Simulation summary

Cs3ZnNO3I4 [Pnma, #62]; r2SCAN+rVV10; energy spacing of the two uppermost valence bands: 0.00 eV
ZrTlCs2OF5 [I4mm, #107]; r2SCAN shifted to the HSE06 gap; real part of the refractive index at 589 nm with the electric field perpendicular to c: 1.64; index of refraction for c-polarized light (589 nm): 1.75